Calculated properties

Compound	Space group	System	Theory	Remark	Result
thermal ALD of RuAl on Al-terminated RuAl(100) from [RuCl2(CO)3]2, then AlH3(N(CH3)3)	-	doses: 10 Pa for 2 s then 100 Pa for 10 s, with 5 s purges	a mean-field microkinetic model on rev-vdW-DF2 (worse than guessing on published processes)	this model missed its lab check; growth from the precursor alone may be false; the model has no sink for the precursor's carbon, so any that stays limits growth; some by-products' volatility is assumed; the cycles deposit an excess of the co-reactant's metal, with solid Al2O3 favoured; the co-reactant alone keeps depositing its own metal	net Al GPC at 300 °C 2600 atoms/nm²; net Ru GPC at 300 °C 0.00 atoms/nm²
S at the asymmetric 104° grain boundary (2 -3 5)/(-1 0 -1) in MnP-type NiSi	-	lowest arrangement found, 3.16 solute atoms per nm²	DFT (r2SCAN)	not checked against measurements; the solute changed the boundary's structure; a lower structure may exist	avg. per-solute segregation energy (ref. ground-state site in bulk NiSi, negative = attractive) -3.33 eV
Al3Sc	Pm-3m	free-standing 0.61 nm thick (100) film, 3 atomic layers, both faces Al-terminated, with 6 Cl atoms/nm² adsorbed in an ordered layer on the top face, 300 K, current along [011]	PBEsol on rescaled r2SCAN geometries	not checked against measurements	ballistic conductance per unit width at E − E_F = -0.2 eV 4.29 G₀/nm; ballistic conductance per unit width at E − E_F = -0.1 eV 4.33 G₀/nm; ballistic conductance per unit width at E − E_F = +0.1 eV 4.73 G₀/nm; ballistic conductance per unit width at E − E_F = +0.2 eV 4.63 G₀/nm
amorphous In-Ga-Zn-O (In:Ga:Zn = 10:1:1)	-	O atom (bonded to 3 In; 3.19 Å from the defect) at an O vacancy holding one H (charge +1; as H on metal; the missing O was bonded to 3 In and 1 Zn; nearest metals In at 2.1 Å, In at 2.2 Å, Zn at 2.4 Å, In at 2.8 Å and In at 3.4 Å)	LAK on r2SCAN geometries	such values missed their lab check; a learned potential made the glass	¹⁷O QCC (C_Q) 4.43 MHz